Computed values

| formula | symmetry | case | theory | remark | highest optical phonon frequency at Γ [cm^-1] |
|---|---|---|---|---|---|
| K4SeSO6 | P3m1 | -2% (0001) biaxial strain | r²SCAN | without LO-TO splitting | 972 |
| In3AlP2As2 | Amm2 | under uniaxial strain of +0.5% in the [001] direction | PET-OMAD-S (machine-learned potential) | without LO-TO splitting | 363 |
| Si7Ge9 | P3m1 | - | GFN1-xTB (tight binding) | without LO-TO splitting | 438 |
| TaNbCo6Al4 | I4/mmm | - | r²SCAN | without LO-TO splitting | 411 |
| AcCuTeO6 | P312 | +2.4% shear strain between [11-20] and [0001] | MACE-MPA-0 (machine-learned potential) | without LO-TO splitting | 647 |
| gallium antimonate | F-43m | - | MACE-MPA-0 (machine-learned potential) | without LO-TO splitting | 928 |
| PbCrF6 | R-3 | in the PbMoF6 lattice | GGA-PBEsol | without LO-TO splitting | 599 |
| Ba2SbBr | P4/mmm | on the lattice of Sr2SbBr | SOGGA | without LO-TO splitting | 159 |
| lithium niobate-type zinc metagermanate | - | +2% axial strain along [11-20] at fixed cross-section | GGA-PBEsol | without LO-TO splitting | 690 |
| YAgS2 | C2 | - | PET-OMat-S+D3(BJ) (machine-learned potential) | without LO-TO splitting | 293 |
| Ag5Pd | R32 | - | EAM (force field) | without LO-TO splitting | 177 |
| InSbF6 | C2/m | [100]–[010] shear strain: +0.75% | r²SCAN | without LO-TO splitting | 552 |
| Nb4CN3 | Cmm2 | - | GGA-PBEsol | without LO-TO splitting | 643 |
| RuAsTe | P21/c | [100]–[010] shear strain: +5.4% | HSE | without LO-TO splitting | 323 |
| AlNb2C2 | Immm | - | GGA-PBEsol | without LO-TO splitting | 635 |
| V7Al | Cmmm | - | GGA-PBEsol | without LO-TO splitting | 406 |